Computed values

- interstitial C at the (111) twin boundary in MnP-type NiSi, 0.88 solute atoms per nm²: r2SCAN (remark: not checked against measurements) segregation energy from the same sort of site in bulk NiSi (negative if bound) (most stable site) -1.70 eV